When Zn2GeSiN4 (No. 82) ((001) in-plane biaxial strain of -2%) is calculated with DD-RSH-CAM, the calculated smallest direct gap is 4.786 eV.
When Li4ZnN2 (R-3m) is calculated with PBEsol+U, the calculated smallest direct gap is 1.905 eV.
When HgZn3STe3 (No. 160) is calculated with HISS, the calculated smallest direct gap is 0.869 eV.
We ran rVV10 on TiSnPtS6 (No. 156) (+3.6% shear deformation between [1-100] and [11-20]) (remark: doubtful: the cells may differ in a second way, such as a distortion that only some of them made, so their differences needn't come from the stated change) and found that its calculated smallest direct gap is 0.339 eV.
We ran CAM-B3LYP on HgMg3Te4 (No. 38) (under uniaxial strain of +1% in the [001] direction) and found that its calculated smallest direct gap is 4.271 eV.
We ran GLLB-SC on BaMg2SeS2 (Immm) (-3% uniaxial strain along [001]) and found that its calculated smallest direct gap is 3.955 eV.
When YWN3 (No. 6) ((001) in-plane biaxial strain of -1.2%) is calculated with hybrid DFT (HSE06), the calculated smallest direct gap is 1.372 eV.
When CaBiO3 (No. 146) (at 15 gigapascals) is calculated with DFT-PBEsol, the calculated smallest direct gap is 2.363 eV.
When Be3HgTe4 (No. 215) ((110) in-plane biaxial strain of +1.5%) is calculated with hybrid DFT (HSE06), the calculated smallest direct gap is 1.686 eV.
We ran PBEsol+D3 on KRbTl2O2 (No. 8) ((010) in-plane biaxial strain of -1.6%) and found that its calculated smallest direct gap is 1.667 eV.
When Sn2Ge3S2Te3 (No. 8) (under uniaxial strain of -0.5% in the [100] direction) is calculated with DD-r2SCANH, the calculated smallest direct gap is 0.807 eV.
We ran hybrid DFT (HSE06) on SnPbGe2Si8 (No. 1) ((010) in-plane biaxial strain of +2.4%) and found that its calculated smallest direct gap is 0.873 eV, its energy relative to the unstrained cell is 13.54 meV/atom and its mean in-plane stress, positive in tension is 3.833 GPa.
When Mg5Se4Te (No. 160) is calculated with LAK, the calculated smallest direct gap is 2.473 eV.
We ran hybrid DFT (HSE06) on CsNaS (No. 187) and found that its calculated smallest direct gap is 2.863 eV.
When Hf3Ge3N8 (No. 166) ((11-20) in-plane biaxial strain of -3%) is calculated with PBE0, the calculated smallest direct gap is 3.434 eV.
When Be3PbS3Se (No. 156) is calculated with DFT (r2SCAN), the calculated smallest direct gap is 0.905 eV.